{"formula": "a rearranged form of bare β-Ga2O3(010), after adsorbing 10.2 HBr per nm²", "case": "1.37 nm² cell", "xc": "r²SCAN+rVV10", "remark": "a rebuilt layer, which a real surface needn't reach; from a provisional projection", "⟨ICOHP⟩ of intact Ga–O back bonds before modification (lifted surface Ga bearing 3 added Br) [eV]": -6.73, "mean ICOHP of unbroken Ga–O backbonds after surface modification (lifted surface Ga bound to 3 added Br) [eV]": -4.78}
{"formula": "initially bare α-quartz SiO2(0001), closed by siloxane bridges, after replacing 7.0 O per nm² by 2 Cl each", "case": "1.44 nm² cell", "xc": "r²SCAN+rVV10", "remark": "a rebuilt layer, which a real surface needn't reach; from a provisional projection", "⟨ICOHP⟩ of intact Si–O back bonds before modification (lifted surface Si bearing 2 added Cl) [eV]": -9.07, "mean ICOHP of unbroken Si–O backbonds after surface modification (lifted surface Si bound to 2 added Cl) [eV]": -8.61}
{"formula": "amorphous HfO₂ with 6.7 × 10¹⁴ OH cm⁻² originally, after conversion of 1.7 × 10¹⁴ cm⁻² of them to Br", "case": "1.20 nm² slab cell", "xc": "r²SCAN+rVV10", "remark": "a rebuilt layer, which a real surface needn't reach; from a provisional projection; one patch of a glass that a learned potential made", "average Hf-O back-bond ICOHP before surface modification (bonds that stay intact, surface Hf that receives 1 added Br) [eV]": -4.64, "mean ICOHP of remaining hafnium–oxygen back bonds after the modification at surface Hf attached to 1 added Br [eV]": -4.51}
{"formula": "initially bare amorphous InGaZnO₄ slab with 0.9 O/nm² removed and 2 Cl added in place of each", "case": "1.16 nm² slab cell", "xc": "r²SCAN+rVV10", "remark": "from a provisional projection; one patch of a glass that a learned potential made", "average Zn-O back-bond ICOHP before surface modification (bonds that stay intact, surface Zn that receives 1 added Cl) [eV]": -1.87, "mean ICOHP of remaining zinc–oxygen back bonds after the modification at surface Zn attached to 1 added Cl [eV]": -1.85}
{"formula": "hydroxylated monoclinic ZrO₂ (1̄11) surface with 4.5 bridging OH/nm², after uptake of 1.5 HF/nm²", "case": "1.33 nm² slab cell", "xc": "r²SCAN+rVV10", "remark": "a rebuilt layer, which a real surface needn't reach; from a provisional projection", "average Zr-O back-bond ICOHP before surface modification (bonds that stay intact, surface Zr that receives 1 added F) [eV]": -3.87, "mean ICOHP of remaining zirconium–oxygen back bonds after the modification at surface Zr attached to 1 added F [eV]": -3.88}
{"formula": "initially bare bixbyite Y2O3(111), after adsorbing 3.1 HF per nm²", "case": "1.94 nm² cell", "xc": "r²SCAN+rVV10", "remark": "from a provisional projection", "average Y-O back-bond ICOHP before surface modification (bonds that stay intact, surface Y that receives 1 added F) [eV]": -3.81, "mean ICOHP of remaining yttrium–oxygen back bonds after the modification at surface Y attached to 1 added F [eV]": -3.43}
{"formula": "hydroxylated rutile SnO2(110), with 4.7 terminal OH and 4.7 bridging OH per nm², after adsorbing 4.7 HF per nm²", "case": "1.29 nm² slab cell", "xc": "r²SCAN+rVV10", "remark": "from a provisional projection; sensitive to the slab's thickness", "average Sn-O back-bond ICOHP before surface modification (bonds that stay intact, surface Sn that receives 1 added F) [eV]": -4.54, "mean ICOHP of remaining tin–oxygen back bonds after the modification at surface Sn attached to 1 added F [eV]": -4.64}
{"formula": "rutile-type TiO₂(110) slab with 7.8 HF per nm² adsorbed on its originally bare surface", "case": "1.15 nm² slab cell", "xc": "r²SCAN+rVV10", "remark": "a rebuilt layer, which a real surface needn't reach; from a provisional projection; sensitive to the slab's thickness", "average Ti-O back-bond ICOHP before surface modification (bonds that stay intact, surface Ti that receives 1 added F) [eV]": -4.34, "mean ICOHP of remaining titanium–oxygen back bonds after the modification at surface Ti attached to 1 added F [eV]": -4.27}
{"formula": "surface of amorphous Al₂O₃, initially clean, with HF adsorbed at an areal density of 2.7 nm⁻²", "case": "1.11 nm² slab cell", "xc": "r²SCAN+rVV10", "remark": "a rebuilt layer, which a real surface needn't reach; from a provisional projection; one patch of a glass that a learned potential made", "⟨ICOHP⟩ of intact Al–O back bonds before modification (lifted surface Al bearing 1 added F) [eV]": -5.96, "mean ICOHP of unbroken Al–O backbonds after surface modification (lifted surface Al bound to 1 added F) [eV]": -5.78}
{"formula": "initially clean MgO(100) with 2.8 adsorbed HF molecules per nm²", "case": "1.41 nm² slab cell", "xc": "r²SCAN+rVV10", "remark": "a rebuilt layer, which a real surface needn't reach; from a provisional projection", "average Mg-O back-bond ICOHP before surface modification (bonds that stay intact, surface Mg that receives 1 added F) [eV]": -1.39, "mean ICOHP of remaining magnesium–oxygen back bonds after the modification at surface Mg attached to 1 added F [eV]": -1.42}
{"formula": "wurtzite ZnO(101̄0) slab with 11.9 hydrogen atoms adsorbed per square nanometer of its initially bare face", "case": "1.34 nm² slab cell", "xc": "r²SCAN+rVV10", "remark": "from a provisional projection", "average Zn-O back-bond ICOHP before surface modification (bonds that stay intact, surface Zn that receives 1 added H) [eV]": -2.41, "mean ICOHP of remaining zinc–oxygen back bonds after the modification at surface Zn attached to 1 added H [eV]": -1.52}
{"formula": "hydroxylated (0001) face of hexagonal-phase La₂O₃ in a rearranged configuration with OH, after exchanging 5.0 OH per square nanometer for chlorine", "case": "1.20 nm² slab cell", "xc": "r²SCAN+rVV10", "remark": "a rebuilt layer, which a real surface needn't reach; from a provisional projection", "average La-O back-bond ICOHP before surface modification (bonds that stay intact, surface La that receives 2 added Cl) [eV]": -3.24, "mean ICOHP of remaining lanthanum–oxygen back bonds after the modification at surface La attached to 2 added Cl [eV]": -3.01}
{"formula": "previously bare (111) facet of bixbyite-phase In₂O₃ on which O atoms at an areal density of 5.1 nm⁻² have each been replaced with 2 F", "case": "1.78 nm² slab cell", "xc": "r²SCAN+rVV10", "remark": "a rebuilt layer, which a real surface needn't reach; from a provisional projection", "average In-O back-bond ICOHP before surface modification (bonds that stay intact, surface In that receives 1 added F) [eV]": -3.43, "mean ICOHP of remaining indium–oxygen back bonds after the modification at surface In attached to 1 added F [eV]": -3.67}
{"formula": "TiN(111), with a full layer of O in the places of the next N, after adsorbing 3.2 Cl per nm²", "case": "0.93 nm² slab cell", "xc": "r²SCAN+rVV10", "remark": "a rebuilt layer, which a real surface needn't reach; from a provisional projection", "⟨ICOHP⟩ of intact Ti–O back bonds before modification (lifted surface Ti bearing 1 added Cl) [eV]": -4.21, "mean ICOHP of unbroken Ti–O backbonds after surface modification (lifted surface Ti bound to 1 added Cl) [eV]": -5.74}